Simulation summary

amorphous indium gallium zinc oxide with an atomic ratio of In:Ga:Zn = 2:1:1, In atom (bonded to 6 O at 2.08 to 2.33 Å), defect-free, quenched sample 8 by r2SCAN (remark: such values missed their lab check, which had only other elements; a learned potential made the glass; the sign means little, as η is near 1) => C_Q(¹¹⁵In) -165 MHz, EFG asymmetry parameter η 0.99
amorphous indium-zinc oxide (1:1 In:Zn), In atom (with a share of the trapped electrons; neighbours O at 2.15, 2.26, 2.28 and 2.31 Å; nearest metal Zn at 2.63 Å; 3.48 Å from the defect) at interstitial H (charge -1; as a hydroxyl; nearest metals Zn at 2.5 Å, Zn at 2.5 Å, In at 2.6 Å, In at 2.9 Å and In at 3.1 Å) by HSE06 on r2SCAN geometries (remark: such values missed their lab check, which had only other elements; a learned potential made the glass; it may ionize in a larger cell; metals trap two of the electrons, and in HSE06 such forms are almost never as stable as charge +1; includes a lasting rearrangement of the glass) => C_Q(¹¹⁵In) -247 MHz, EFG asymmetry parameter η 0.23
amorphous indium-gallium oxide (3:1 In:Ga), In atom (bonded to 7 O; to 6 O without the defect; 3.78 Å from the defect) at interstitial H (charge -1; as a hydroxyl; nearest metals Ga at 2.4 Å, In at 2.4 Å, In at 2.5 Å, In at 2.7 Å and In at 3.5 Å) by r2SCAN (remark: such values missed their lab check, which had only other elements; a learned potential made the glass; metals trap two of the electrons, and in HSE06 such forms are almost never as stable as charge +1; includes a lasting rearrangement of the glass) => C_Q(¹¹⁵In) 193 MHz, EFG asymmetry parameter η 0.17
amorphous indium gallium zinc oxide with an atomic ratio of In:Ga:Zn = 4:1:1, In atom (with a share of the trapped electrons; neighbours O at 2.08, 2.18 and 2.32 Å; H at 2.19 Å; nearest metal In at 2.90 Å; 1.64 Å from the defect) at an O vacancy holding one H (charge -1; as H on metal; the missing O was bonded to 4 In; nearest metals In at 1.6 Å, In at 2.0 Å, In at 2.3 Å, In at 2.7 Å and In at 3.8 Å) by LAK on r2SCAN geometries (remark: such values missed their lab check, which had only other elements; a learned potential made the glass; it may ionize in a larger cell; metals trap two of the electrons, and in HSE06 such forms are almost never as stable as charge +1) => C_Q(¹¹⁵In) -272 MHz, EFG asymmetry parameter η 0.61
amorphous indium-gallium oxide (2:1 In:Ga), In atom (bonded to 5 O at 2.03 to 2.19 Å), defect-free, quenched sample 4 by r2SCAN (remark: such values missed their lab check, which had only other elements; a learned potential made the glass; the sign means little, as η is near 1) => C_Q(¹¹⁵In) -324 MHz, EFG asymmetry parameter η 0.99
amorphous indium gallium zinc oxide with an atomic ratio of In:Ga:Zn = 2:1:3, In atom (bonded to 5 O at 2.02 to 2.20 Å), defect-free, quenched sample 5 by HSE06 on r2SCAN geometries (remark: such values missed their lab check, which had only other elements; a learned potential made the glass) => C_Q(¹¹⁵In) -131 MHz
amorphous indium-zinc oxide (1:5 In:Zn), In atom (bonded to 5 O; 2.44 Å from the defect) at an O vacancy (charge +2; the missing O was bonded to 2 In and 2 Zn; nearest metals Zn at 2.0 Å, In at 2.4 Å, Zn at 2.6 Å, In at 2.9 Å and Zn at 3.3 Å) by r2SCAN (remark: such values missed their lab check, which had only other elements; a learned potential made the glass; the sign means little, as η is near 1) => C_Q(¹¹⁵In) -277 MHz, EFG asymmetry parameter η 0.91
amorphous indium gallium zinc oxide with an atomic ratio of In:Ga:Zn = 3:1:1, In atom (bonded to 4 O; to 5 O without the defect; 2.02 Å from the defect) at an O vacancy (charge +2; the missing O was bonded to 2 In and 1 Ga; nearest metals Ga at 1.8 Å, In at 2.0 Å, In at 2.5 Å, In at 3.4 Å and Zn at 3.5 Å) by LAK on r2SCAN geometries (remark: such values missed their lab check, which had only other elements; a learned potential made the glass; includes a lasting rearrangement of the glass) => C_Q(¹¹⁵In) -411 MHz
non-crystalline In2O3, In atom (bonded to 6 O; 3.24 Å from the defect) at two interstitial H from a split H2 (charge 0; as one H on metal and a hydroxyl; the metals nearest to either H are In at 1.9 Å, In at 2.1 Å, In at 2.6 Å, In at 2.6 Å and In at 3.1 Å) by HSE06 on r2SCAN geometries (remark: such values missed their lab check, which had only other elements; a learned potential made the glass; includes a lasting rearrangement of the glass; the sign means little, as η is near 1) => C_Q(¹¹⁵In) 153 MHz
amorphous indium-zinc oxide (5:1 In:Zn), In atom (bonded to 6 O; to 5 O without the defect; 2.90 Å from the defect) at an O vacancy (charge +2; the missing O was bonded to 4 In; nearest metals In at 1.8 Å, In at 2.4 Å, In at 2.9 Å, In at 3.0 Å and Zn at 3.2 Å) by LAK on r2SCAN geometries (remark: such values missed their lab check, which had only other elements; a learned potential made the glass) => C_Q(¹¹⁵In) -234 MHz
amorphous indium gallium zinc oxide with an atomic ratio of In:Ga:Zn = 1:1:2, In atom (bonded to 4 O at 2.03 to 2.21 Å), defect-free, quenched sample 8 by HSE06 on r2SCAN geometries (remark: such values missed their lab check, which had only other elements; a learned potential made the glass) => C_Q(¹¹⁵In) -397 MHz
amorphous indium gallium zinc oxide with an atomic ratio of In:Ga:Zn = 1:4:1, In atom (bonded to 4 O; 3.34 Å from the defect) at an O vacancy (charge 0; the missing O was bonded to 3 Ga; nearest metals Ga at 2.2 Å, Ga at 2.3 Å, Ga at 2.3 Å, Zn at 2.8 Å and Ga at 3.1 Å) by HSE06 on r2SCAN geometries (remark: such values missed their lab check, which had only other elements; a learned potential made the glass; includes a lasting rearrangement of the glass) => C_Q(¹¹⁵In) -143 MHz